Calculated properties

According to hybrid DFT (HSE06), Pb7SnS6Se2 (space group P2/m) (+1.5% biaxial strain in the (100) plane) has a volume of 27.5 Å³ per atom.
According to DFT (r2SCAN), Mg2In2O5 (space group P6_3/mmc) has a formation energy of -2.26 eV atom⁻¹.
At the DFT (PBEsol) level, CaLaIrAu (space group Amm2) (on the lattice of CaLaIrNi) shows a density of electronic states g(E) within roughly 0.2 eV on either side of the Fermi level of 0.539 states/eV per atom and an average Fermi velocity of 4.354 10⁵ m/s.
According to SevenNet-l3i5 (machine-learned potential), NpAl3 (space group Pm-3m) has a volume of 19.5 Å³ per atom.
At the DFT (PBEsol) level, ZrSiC2 (space group P3m1) (-1% biaxial strain in the (0001) plane) shows a total energy per atom referenced to zero strain of 2.881 meV/atom and a half-trace of the in-plane stress tensor (compression negative) of -3.281 GPa.
At the DFT (r2SCAN) level, Ta3W13 (space group Amm2) (+2% uniaxial strain along [010]) shows a density of electronic states g(E) within roughly 0.4 eV on either side of the Fermi level of 0.365 states/eV per atom, a total energy per atom referenced to zero strain of 6.817 meV/atom and a uniaxial stress (tension positive) of 6.789 GPa.
According to MACE-MPA-0 (machine-learned potential), ZnRuPd6 (space group P4/mmm) (remark: without LO-TO splitting) has a highest optical phonon frequency at Γ of 202 cm^-1.
At the DFT (r2SCAN) level, Hf4Mo3 (space group C2/m) shows a density of electronic states g(E) within roughly 0.2 eV on either side of the Fermi level of 1.080 states/eV per atom.
At the WC level, Fe2NiZnP (space group P4/mmm) (remark: not the ground state) shows a net magnetic moment μ of 0.82 μ_B/atom.
According to SCAN+rVV10, C2N4O4S3 (space group C2/c) (at 1.5 GPa) has an electron effective mass m* of 2.60 mₑ.
At the PET-OMat-S (machine-learned potential) level, La2PdNiPb2 (space group P-6m2) shows a volume of 25.3 Å³ per atom.
At the hybrid DFT (HSE06) level, LaZr2Sn (space group Cmcm) shows a density of electronic states g(E) within roughly 0.2 eV on either side of the Fermi level of 0.685 states/eV per atom.